Simulation summary

* Nd-Au-Sn compound NdAu2Sn2 (space group I4/mmm, #139): DFT (PBEsol) formation energy -0.53 eV/atom
* Cd4Sb2Se (space group P-6m2, #187): DFT (LDA) volume 32.4 Å³/atom
* GaS, sheet, +1.2% biaxial strain in its plane: HSEsol calculated smallest direct gap 3.069 eV
* Ga4SeS3 (space group P3m1), -0.75% biaxial strain in the (0001) plane: DFT (LDA) (remark: doubtful) electron effective mass 0.16 m_e
* ordered AlSe0.5S0.5 (space group P-6m2, #187): PBE+D3(BJ) calculated band gap 1.20 eV
* tin platinum sulfide Sn3PtS8 (space group C2/m, #12): DFT (LDA) formation energy -0.55 eV/atom
* W4S7Se (space group P3m1), +0.8% biaxial strain in the (0001) plane: DFT (LDA) calculated smallest direct gap 1.366 eV
* cesium hexafluorostannate (space group Fm-3m, #225): DFT (PBEsol) mean electronic relative permittivity 2.131, long-wavelength refractive index (mean over directions) 1.460, birefringence (extraordinary less ordinary index) 0.000
* Ta-W-Rh compound TaWRh6 (space group P4/mmm, #123): TPSS density of states within about 0.2 eV of the Fermi level 0.601 states/eV per atom
* RuNi (space group R-3m): rVV10 calculated band gap 0.00 eV
* Mo-Ru-Ni compound Mo6RuNi (space group Pm-3, #200), -4.5% [001] uniaxial strain, lateral dimensions fixed: DFT (LDA) calculated band gap 0.00 eV
* MgZnAl4O8 (space group F-43m), -1% uniaxial strain along [001]: MACE-MPA-0 (machine-learned potential) energy relative to the unstrained cell 0.518 meV/atom, uniaxial stress, positive in tension -1.686 GPa